Task: estimate the LDA result for BaBi2S4 in R-3m (remark: without LO-TO splitting).
Answer: ω_max(Γ) 266 cm-1

Q: What does PET-MAD-S 1.6 (machine-learned potential) give for SrAu₄Ag in F-43m (remark: without LO-TO splitting)?
A: The ω_max(Γ) is 191 cm-1.

Q: What does optB88-vdW give for L12 Pt₃In in Pm-3m (+1.5% strain applied along the [111] axis) (remark: without LO-TO splitting)?
A: The ω_max(Γ) is 174 cm-1.

Q: What does PBEsol give for Ge₃Si₆C in Cm (+3% strain applied along the [001] axis) (remark: without LO-TO splitting)?
A: The ω_max(Γ) is 608 cm-1.

Q: What does PBEsol give for IrAsTe in Pmn2₁ (remark: without LO-TO splitting)?
A: The ω_max(Γ) is 270 cm-1.

Task: estimate the r2SCAN result for Cu₂TlAlSeS₃ in P1 (remark: without LO-TO splitting).
Answer: ω_max(Γ) 412 cm-1

Task: estimate the HSE06 result for Cu₂IrHg in P4/mmm (remark: without LO-TO splitting).
Answer: ω_max(Γ) 204 cm-1

Task: estimate the MACE-MPA-0 (machine-learned potential) result for B₃N₂P in Imm2 (biaxially strained by +2.4% in the (100) plane) (remark: doubtful: it relaxed to a cell whose proportions differ from the given one's by over 8%; without LO-TO splitting).
Answer: ω_max(Γ) 699 cm-1

Task: estimate the HSE06+D3(BJ) result for ScSb₂Se₂S₂Br in C2/m (remark: without LO-TO splitting).
Answer: ω_max(Γ) 308 cm-1

Task: estimate the r2SCAN result for HgHfBr₆ in R-3 (fixed HgHfCl₆ cell) (remark: without LO-TO splitting).
Answer: ω_max(Γ) 233 cm-1

Q: What does r2SCAN+D3(BJ)-ATM give for ordered Cs₁.₅K₀.₅AgP in Pm (remark: without LO-TO splitting)?
A: The ω_max(Γ) is 290 cm-1.

Q: What does PET-OMAD-S (machine-learned potential) give for RbTaF₃ in Pm-3m (biaxially strained by -1.5% in the (001) plane) (remark: without LO-TO splitting)?
A: The ω_max(Γ) is 496 cm-1.

Q: What does PET-OMat-S (machine-learned potential) give for ordered Nb₀.₅Ta₀.₅Mo₂ in Cmmm (shear strain of +4.5% between the [100] and [001] directions) (remark: without LO-TO splitting)?
A: The ω_max(Γ) is 258 cm-1.

Q: What does MACE-MPA-0 (machine-learned potential) give for Zr₂Hf₂CoIrSi₄ in C222 (fixed Zr₂Ta₂CoIrSi₄ cell) (remark: without LO-TO splitting)?
A: The ω_max(Γ) is 561 cm-1.

Task: estimate the MACE-MPA-0 (machine-learned potential) result for HfTa₂C₃ in P-3m1 (remark: without LO-TO splitting).
Answer: ω_max(Γ) 574 cm-1

Task: estimate the MACE-MPA-0 (machine-learned potential) result for Sr₂PtCu₃ in R-3m (remark: without LO-TO splitting).
Answer: ω_max(Γ) 150 cm-1

Task: estimate the r2SCAN result for ordered In₀.₅Al₀.₅As₀.₅Sb₀.₅ in Pmm2 (+1.2% strain applied along the [010] axis) (remark: without LO-TO splitting).
Answer: ω_max(Γ) 336 cm-1

Task: estimate the MACE-MPA-0 (machine-learned potential) result for In₅NP₂As₂ in R3m (biaxially strained by -2.4% in the (0001) plane) (remark: without LO-TO splitting).
Answer: ω_max(Γ) 508 cm-1

Task: estimate the r2SCAN+D3(BJ) result for alpha-O (remark: without LO-TO splitting).
Answer: ω_max(Γ) 1612 cm-1

Q: What does HISS give for Pt2CoAl3 in P4/mmm (remark: without LO-TO splitting)?
A: The ω_max(Γ) is 407 cm-1.

Task: estimate the PBEsol result for InGa₅AlSb₇ in R3m (remark: without LO-TO splitting).
Answer: ω_max(Γ) 316 cm-1

Task: estimate the PBEsol result for PbSi₇C₈ in F-43m (remark: without LO-TO splitting).
Answer: ω_max(Γ) 810 cm-1

Q: What does MACE-MPA-0 (machine-learned potential) give for YTiC in P4/nmm (on the lattice of YTiO) (remark: without LO-TO splitting)?
A: The ω_max(Γ) is 579 cm-1.

Q: What does PET-OMat-S (machine-learned potential) give for In4GeS3 in I4/mmm (-1% uniaxial strain along [100]) (remark: without LO-TO splitting)?
A: The ω_max(Γ) is 195 cm-1.